{"formula": "calcium interstitial in amorphous La2Si2O7", "case": "defect charge 0, energetically preferred site of each cell, arithmetic mean over cells", "xc": "r2SCAN", "remark": "this method missed its lab check; a learned potential made the glass", "shortest Ca–X distance (X = any atom) [angstrom]": 2.25}
{"formula": "the reaction HI* → H* + I* on Rh(111) precovered with 7.0 Cl per nm²", "case": "1.01 nm² cell", "xc": "harmonic transition-state theory on optB88-vdW//rev-vdW-DF2", "remark": "the same calculation in rev-vdW-DF2 missed its lab check on clean surfaces' barriers; any barrier to entering the layer is left out", "common logarithm of the reaction probability per surface collision from the gas phase at 300 °C, layer blocking not included": -0.5}
{"formula": "amorphous ternary oxide containing indium and gallium in a mole ratio of 1 to 5", "case": "Ga atom (bonded to 5 O; to 4 O without the defect; 4.00 Å from the defect) at interstitial H (charge +1; as a hydroxyl; nearest metals Ga at 2.4 Å, Ga at 2.5 Å, Ga at 2.9 Å, In at 3.0 Å and Ga at 3.1 Å)", "xc": "r2SCAN", "remark": "such values missed their lab check; a learned potential made the glass; includes a lasting rearrangement of the glass", "gallium-71 quadrupolar coupling C_Q [MHz]": -20.4, "EFG asymmetry parameter η": 0.69}
{"formula": "Mo on Si's site near the interface of amorphous SiO2 on monolayer MoS2", "case": "4.2 Å into the amorphous SiO2 from interface 2, at a site bonded to 4 O, Fermi level at the VBM of monolayer MoS2, against bcc Mo and Si", "xc": "HSE06+D3(BJ)", "remark": "one site in one model; a hybrid's energy for a metal is a doubtful reference; not checked against measurements", "ΔEf, charge state +1 [eV]": 4.46, "ΔEf, charge state 0 [eV]": 5.00}
{"formula": "reaction Pt(CH3)2(CO)2* → Pt(CH3)2(CO)* + CO* on Si-terminated PtSi(011) (axes b < a < c) precovered with 3.8 CH3 per nm²", "case": "1.58 nm² surface supercell", "xc": "rev-vdW-DF2", "Pt-C bond length in the transition state (breaking bond) [angstrom]": 3.01, "rigid-slab imaginary frequency at the first-order saddle point, given as a positive number [cm⁻¹]": 62, "q_Bader(ads) at the TS [e]": -0.94, "ZPE(TS) − ZPE(reactant state) [eV]": -0.04}
{"formula": "AlN(11-20) (clean surface)", "case": "reaction Ga(C2H5)3(g) → Ga(C2H5)2* + C2H5* (dissociative adsorption; Ga(C2H5)2 goes to the N atom and C2H5 to the Al atom) at two bonded surface atoms (bare Al and bare N), 1.07 nm² surface cell", "xc": "RPBE//r2SCAN+rVV10", "remark": "not checked against measurements", "pre-reaction adsorption energy (negative = energetically favorable) [eV]": -0.57, "reaction energy ΔE (separated reactants → product) [eV]": -0.27}
{"formula": "reaction Ru(PhEt)(chd)* → Ru(cyclo[CH2CHCHCHCHCH])(PhEt)* + H* on Ru(0001) precovered with 7.5 CO per nm²", "case": "1.59 nm² cell, PhEt: ethylbenzene, chd: 1,3-cyclohexadiene", "xc": "RPBE//rev-vdW-DF2", "remark": "the top lies below the separated reactants or products", "difference in gas-referenced transition-state energy between the covered and clean surfaces (covered − clean) [eV]": 0.29}
{"formula": "unfunctionalized TiN(100)", "case": "ordered monolayer of the carboxylic acid C12H24O3 (R-COOH → RCOO* + ½ H2, R = 11-hydroxyundecyl), molecular coverage 3.2 nm⁻², 2 per periodic cell", "xc": "rev-vdW-DF2", "remark": "not checked against measurements", "per-molecule reaction energy ΔEr (from the uncoated surface and gaseous reactant, ΔEr < 0 favorable) [eV]": -3.18, "SAM formation energy per area vs the unfunctionalized surface and gas-phase precursor (favorable when negative) [eV/nm²]": -10.2, "work function of the bare surface [eV]": 3.18}
{"formula": "bixbyite indium sesquioxide", "sg": "Ia-3, No. 206", "case": "nitrogen on the oxygen site neighboring aluminum on the indium site (N_O–Al_In), charge +2, spin 1/2, on the In site with 6 O at a mean 2.19 Å, about C1 symmetry, nucleus: In with 6 O at 2.13 to 2.36 Å, 3.34 Å from the atom with the most spin", "xc": "DD-PBE0 on HSE06 geometries", "remark": "the isotropic part lacks core polarization", "indium-115 isotropic HFC constant [MHz]": 80.4, "axial component of the ¹¹⁵In hyperfine tensor, (A∥ − a_iso)/2 [MHz]": 7.51}
{"formula": "α-aluminium oxide", "case": "yttrium on the aluminum site neighboring nitrogen on the oxygen site (Y_Al–N_O), lowest formation energy configuration for each q", "xc": "HSE06", "remark": "the pair may not be bound; not checked against measurements", "relaxation volume in charge state -1 with the Fermi level at the valence band maximum [Å³]": 16.5, "relaxation volume for q = -1, EF at the CBM [Å³]": 8.3, "slope of defect formation energy vs. (001) biaxial tensile strain, charge state -1, Fermi level at VBM [meV/%]": -599, "strain sensitivity of the defect formation energy under [100] uniaxial tensile stress, signed minimum over orientations (q = -1, Fermi level at VBM) [meV/%]": -216, "max ∂E_form/∂ε for [100] uniaxial stress, tension positive, maximum taken over orientations, charge state q = -1, εF = VBM [meV/%]": -201}
{"formula": "reactant complex of the protolysis reaction MoO2F2 + HN(CH3)2 → MoO2(N(CH3)2)F + HF in the gas phase", "case": "spin multiplicity 1", "xc": "ωB97M-V//ωB97X-D3(BJ)", "remark": "not checked against measurements", "enthalpy relative to the separated reactants at 298 K [kJ mol⁻¹]": -110.3}
{"formula": "amorphous ternary oxide containing indium and zinc in a mole ratio of 1 to 2", "case": "O atom (bonded to 2 In and 2 Zn at 1.93 to 2.23 Å) (the higher in coupling of 2 such), quenched sample no. 7, free of defects", "xc": "LAK on r2SCAN geometries", "remark": "such values missed their lab check; a learned potential made the glass; the sign means little, as η is near 1", "¹⁷O quadrupole coupling constant (C_Q) [MHz]": 2.96}
{"formula": "CH3OH adsorbed on HfN(100) exposing both Hf and N atoms", "xc": "r2SCAN+rVV10//rev-vdW-DF2", "remark": "the same calculation in rev-vdW-DF2 missed its lab check on binding energies", "harmonic Gibbs free energy of adsorption at 10 Pa and 200 °C [eV]": 0.15, "harmonic Gibbs free energy of adsorption at 10 Pa and 300 °C [eV]": 0.39, "harmonic Gibbs free energy of adsorption at 10 Pa and 400 °C [eV]": 0.62}
{"formula": "α-AlF3, (11-20) surface", "case": "reaction Al* + 3 F* + 2 HCOOH(g) → Al vacancy + AlF(HCOO)2(g) + 2 HF(g) at a top Al atom (originally bonded to 5 F), surface unit cell of 1.39 nm²", "xc": "RPBE//r2SCAN+rVV10", "remark": "r2SCAN+rVV10 missed its lab check on which materials etch", "overall reaction energy, normalized per atom removed [eV]": 2.34}
{"formula": "(10-10) trigonal Pd2Al3 surface", "sg": "P-3m1, No. 164", "case": "D513 structure, 18.2 Å slab, cut between atomic planes 1.22 Å apart, with Al outermost on one side and Pd and Al on the other, reconstructed in a cell of 5.16 × 8.43 Å, on the side cut with Al outermost, for the Al atom 0.09 Å below the outermost atom", "xc": "r2SCAN", "Bader charge [e]": 0.76, "minimum Al-Al distance [angstrom]": 2.574}
{"formula": "amorphous InGaZnO4 of low density (5.24 g/cm³)", "case": "O atom (of a hydroxyl; neighbours Ga at 1.86 Å (which has 4 O), Ga at 1.93 Å (4 O); H at 0.997 Å; 1.0 Å from the defect) at interstitial H (charge +1; as a hydroxyl; nearest metals Ga at 2.4 Å, Ga at 2.5 Å, Zn at 2.9 Å, Zn at 3.1 Å and Ga at 3.2 Å), 1 eV broadening, energy scale calibrated to ZnO's measured peak", "xc": "LAK with a full core hole on r2SCAN geometries", "remark": "not checked against measurements; a learned potential made the glass", "oxygen K-edge photoabsorption cross section at peak 1 of 2 [Mb]": 1.46, "O K-edge absorption cross section at the 2nd of 2 peaks [Mb]": 0.47}